{"compound": "NaCl-type HfC", "system": "Bi replacing Hf, 1/16 substitution", "method": "rev-vdW-DF2", "remark": "doubtful: it includes the strain energy of another functional's geometry", "substitution energy E_sub [eV]": 8.1}
{"compound": "isokite (CaMgPO4F)", "system": "neutral P vacancy, cell size N_atoms = 48", "method": "HSE06", "theoretical max. energy gap near EF [eV]": 3.003, "theoretical HOMO-LUMO gap [eV]": 2.125, "total spin magnetic moment of the cell [μB]": 1, "max. atomic spin moment ms [μB]": 0.596}
{"compound": "Sn2HgBi2", "space_group": "P-1", "system": "(001) surface, 5.7 Å film", "method": "GGA-PBEsol", "surface energy [J/m²]": 0.6}
{"compound": "Ti3GeO8", "space_group": "P2", "system": "neutral Ti vacancy (site 1 of 3), 24-atom cell, from the pure elements", "method": "GGA-PBEsol", "formation energy [eV]": 15.3}
{"compound": "Co2Fe", "space_group": "I4/mcm", "system": "(101) surface, 8.6 Å film", "method": "GGA-PBEsol", "density of states N(E) averaged over approximately EF ± 0.2 eV [states/eV per atom]": 1.113, "DOS spin polarization near EF [%]": -63.75, "max. atomic spin moment ms [μB]": 2.843}
{"compound": "post-titanite CaGe2O5", "system": "K replacing Ca, 1/4 substitution", "method": "HSE06", "substitution energy E_sub [eV]": 6.4}
{"compound": "tetragonal Cu3InSe4", "space_group": "I-42m", "method": "SevenNet-0 (machine-learned potential)", "remark": "without LO-TO splitting", "top zone-centre optical mode [cm⁻¹]": 189}
{"compound": "tetragonal SrLa3Zn2", "space_group": "P4/mmm", "system": "Mg replacing Zn, 1/8 substitution", "method": "HSEsol", "density of states N(E) averaged over approximately EF ± 0.4 eV [states/eV per atom]": 0.884}
{"compound": "rhombohedral Hf2CSe", "space_group": "R3m", "system": "(11-20) slab, thickness t = 6.8 Å", "method": "r²SCAN", "work function φ [eV]": 3.8}
{"compound": "InGa2Al2N5", "space_group": "I4mm", "system": "(110) surface, 4.3 Å film", "method": "r2SCAN+SOC", "remark": "doubtful: it includes the strain energy of another functional's geometry", "surface energy [J/m²]": 1.0}
{"compound": "K4Na2AsBi", "space_group": "P-6m2", "system": "Sn substituting for Bi, 1 in 4", "method": "r²SCAN", "remark": "doubtful: the moment doesn't fit the electron count, so bands are partly filled on this k-mesh", "theoretical HOMO-LUMO gap [eV]": 0.000}
{"compound": "orthorhombic Sr2HgP2", "space_group": "Cmc21", "system": "neutral Sr vacancy (9-fold site), 30 atoms per supercell, pure elements as reference", "method": "PBEsol+D3", "remark": "doubtful: it includes the strain energy of another functional's geometry", "formation energy [eV]": 5.1}
{"compound": "orthorhombic TaNbMo2", "space_group": "Cmm2", "system": "(010) slab, thickness t = 9.2 Å", "method": "LDA", "density of states N(E) averaged over approximately EF ± 0.2 eV [states/eV per atom]": 0.878}
{"compound": "tetragonal Zr2AuAg", "space_group": "P4mm", "method": "PET-OMAD-S (machine-learned potential)", "arithmetic mean of the Voigt and Reuss shear moduli [GPa]": 52.07, "E_Hill [GPa]": 136.8, "elastic constant C11 [GPa]": 157.3, "elastic constant C12 [GPa]": 116.1, "elastic constant C13 [GPa]": 92.60, "elastic constant C33 [GPa]": 180.8}
{"compound": "monoclinic GaAl3P3As", "space_group": "Cm", "system": "neutral Cu in an interstitial position, 32 atoms per supercell, pure elements as reference", "method": "PBEsol+D3(BJ)", "remark": "doubtful: it includes the strain energy of another functional's geometry", "formation energy [eV]": 1.7}
{"compound": "trigonal BaCa2ScTi2O9", "space_group": "P-3m1", "method": "HSE06", "theoretical band gap [eV]": 0.0}